rev-vdW-DF2 gives C$_{18}$H$_4$F$_4$N$_4$S$_4$ (P$\bar{1}$, No. 2) a computed band gap of 1.3 eV.
PBEsol predicts that Au7In2Ga2 (C2/m) has a lowest optical phonon at the zone centre (negative if imaginary) of 21.49 cm⁻¹.
r2SCAN predicts that Ta$_7$V (Pmmm, No. 47) (+0.8% (100) biaxial strain) has a computed band gap of 0.0 eV.
r2SCAN gives Pt$_2$Ni$_3$Al$_5$ (P4/mmm, No. 123) a lattice constant a of 2.950 Å, a lattice constant c of 14.71 Å, a density of 9.094 g/cm³ and a mean distance to the nearest neighbour of 2.523 Å.
rVV10 gives O (P4$_2$/mnm, No. 136) (under 3 GPa) (remark: doubtful: two programs disagree under rVV10) a volume of 13 Å³/atom.
r2SCAN predicts that ZnSnCl6 (R-3) has a shear modulus (Hill average) of 19.19 GPa, a Young's modulus (Hill average) of 48.19 GPa, an elastic constant C11 of 51.35 GPa, an elastic constant C12 of 14.78 GPa and an elastic constant C13 of 23.97 GPa.
r2SCAN gives Cs$_3$MoO$_3$H$_3$ (R3, No. 146) (uniaxial strain ε = +2% along [1$\bar{1}$00]) (remark: doubtful: the cell's symmetry or starting geometry may have kept it from a lower structure) an electron effective mass of 1.14 m_e.
LDA predicts that ZrIr$_2$Co (P4/mmm, No. 123) has a mean Fermi velocity of 3.751 10⁵ m/s.
DD-r²SCANH gives K$_2$MnCl$_4$Br$_2$ (I4/mmm, No. 139) a largest spin moment on one atom of 3.414 μB.
PBEsol predicts that KBrI$_6$ (C2/m, No. 12) has a computed band gap of 0.8 eV.
HISS gives Fe$_2$CoNi$_4$ (Imm2, No. 44) a computed band gap of 0.0 eV.
vdW-DF3-opt1 predicts that MgCd$_3$SSe$_3$ (P3m1, No. 156) (-4.5% (0001) biaxial strain) has an electron effective mass of 0.10 m_e.
r2SCAN gives Hg3CdS4 (Amm2) a formation energy of -0.3 eV/atom.
PBEsol gives Ta$_2$CrZn (P4/mmm, No. 123) an elastic constant C13 of 161.6 GPa, an elastic constant C33 of 237.7 GPa, an elastic constant C44 of 63.10 GPa, a Poisson's ratio (Hill average) of 0.347, a longitudinal speed of sound in a polycrystal of 4.686 km/s and a transverse speed of sound in a polycrystal of 2.267 km/s.
PET-OMat-S (machine-learned potential) gives Pt3In2 (P63/mmc) a volume of 19 Å³/atom.
PBEsol gives Co$_2$BiSbO$_6$ (R$\bar{3}$, No. 148) a reflectance at 589 nm of 21.00 %, a refractive index at 589 nm of 2.494, an extinction coefficient at 589 nm of 0.647, a refractive index at 193 nm of 1.631 and an extinction coefficient at 193 nm of 1.430.
LDA predicts that NiCo$_3$Si$_8$ (Cmmm, No. 65) (-0.8% (001) biaxial strain) has a density of states within about 0.4 eV of the Fermi level of 0.274 states/eV per atom, an energy relative to the unstrained cell of 1.775 meV/atom and a mean in-plane stress, positive in tension of -2.792 GPa.
r2SCAN gives MnGe$_2$ (I4/mcm, No. 140) a density of states within about 0.4 eV of the Fermi level of 0.452 states/eV per atom, a spin polarisation near the Fermi level of -16.33 % and a largest spin moment on one atom of 2.477 μB.
MACE-MPA-0 (machine-learned potential) gives CoSbTe (Pmn2$_1$, No. 31) a lowest optical phonon at the zone centre (negative if imaginary) of 90.73 cm⁻¹.
rVV10 predicts that C4H5NO3 (P212121) (at 2 GPa) has a computed smallest direct gap of 3.959 eV.
PET-OMat-S (machine-learned potential) gives FeMn$_4$Ni$_4$ (I4/mmm, No. 139) (remark: not the ground state) a shear modulus (Hill average) of 101.6 GPa, a Young's modulus (Hill average) of 234.0 GPa, an elastic constant C11 of 270.8 GPa, an elastic constant C12 of -32.81 GPa, an elastic constant C13 of 83.79 GPa and an elastic constant C33 of 205.0 GPa.
r²SCAN-L predicts that LaZnAl2Si (I4mm) has a computed band gap of 0.0 eV.
r²SCAN+rVV10 gives WO2F2 (Cmcm) (remark: doubtful: two programs disagree under rev-vdW-DF2) a mean distance to the nearest neighbour of 1.810 Å.
GW (G₀W₀@r²SCAN) gives Ga5As2Sb3 (I-4m2) (+2.4% uniaxial strain along [110], other dimensions held) a computed band gap of 0.7 eV.